DFT results

## CsTa(BO3)2 (R-3m)
HSE06 results
computed band gap: 4.55 eV

## Cs2Mg4In2P3 (No. 139), wavelength: 633, thickness: 10
r2SCAN, from the optical spectrum results
plasma energy of the free electrons: 4.12 eV

## Y2RhIn (No. 123)
r²SCAN results
volume: 23.4 Å³ per atom

## half-Heusler MgNiSb, wavelength: 250, thickness: 10
PBEsol results
yellowness b*: -28
chroma C*: 31
share of sunlight that a flat surface absorbs: 45 %
transmittance of daylight through a film 10 nm thick: 63 %
width of the hyperbolic range of photon energy: 0.00 eV
contrast of the reflectance between polarisations at 250 nm: 0 points

## Rb2LiVO4 (Cc), gap: HSE06
the Bethe-Salpeter equation (on r2SCAN's bands, from HSE06's gap) results
photon energy of the first bright exciton (counted from HSE06's gap): 3.20 eV

## HgBr2 (P-3m1)
r2SCAN+rVV10 results
mean electron mass: 0.27 electron masses

## boron nitride (No. 187)
HSE06 results
computed band gap: 5.13 eV
measured: BN (h-BN, P63/mmc): band gap = 5.9 eV (approximate)

## KSbTe2 (No. 166)
r2SCAN, of the electrons alone results
birefringence: 1.416
refractive index: 3.440

## stannite Cu2HgSnS4, element: Cu
r2SCAN, harmonic results
root-mean-square displacement of Cu along one axis at 298 K by r2SCAN: 0.135 Å

## SrZrSe2 (No. 123), wavelength: 633, thickness: 10
PBEsol, from the optical spectrum results
plasma energy of the free electrons: 5.17 eV

## NiCu3P2 (No. 224)
a learned potential, quasi-harmonic to first order, on a structure that the potential relaxed and DFT didn't results
mean linear thermal expansion at 300 K by a learned potential: 14.7 10⁻⁶/K
mean linear thermal expansion from 300 to 1000 K by a learned potential: 15.6 10⁻⁶/K
mean Grüneisen parameter at 300 K by a learned potential: 2.03
thermal pressure coefficient at 300 K by a learned potential: 5.86 MPa/K
thermal expansion along a at 300 K by a learned potential: 14.7 10⁻⁶/K
thermal expansion along b at 300 K by a learned potential: 14.7 10⁻⁶/K

## RaPd2As2 (No. 123)
PBEsol results
coherence length without defects: 3577 nm
product of λ and the phonons' mean square energy: 65 meV²
London penetration depth without defects: 57 nm
logarithmic mean energy of the phonons that couple: 9.4 meV